First-principles data

r²SCAN predicts that MgMnO$_{4}$ [Cmcm, orthorhombic] has a bulk modulus of 71 GPa.

r2SCAN+rVV10 predicts that Mg$_{4}$Se$_{5}$Zn [Cmc2$_{1}$, orthorhombic] (temperature: 300) has a lattice thermal conductivity in its best direction at 300 K by the Boltzmann equation in r2SCAN of 13.27 W/(m K), a mean lattice thermal conductivity with one isotope of each element at 300 K by the Boltzmann equation in r2SCAN of 12.03 W/(m K), a share of the heat-carrying phonons' scattering that is by four-phonon collisions at 300 K by the Boltzmann equation in r2SCAN of 15.4 %, a free path beyond which half of the heat is carried at 300 K by the Boltzmann equation in r2SCAN of 110.5 nm, a lattice thermal conductivity along a at 300 K by the Boltzmann equation in r2SCAN of 10.04 W/(m K) and a lattice thermal conductivity along b at 300 K by the Boltzmann equation in r2SCAN of 11.04 W/(m K).

HSE06 predicts that MgInF5 [C2/c] has a lattice thermal conductivity in its best direction at 300 K by the Boltzmann equation in HSE06 of 4.17 W/(m K).

r2SCAN+U+rVV10 predicts that CuNbO$_{3}$ [C2/m, monoclinic] has a net magnetic moment of 0.0 μB per atom.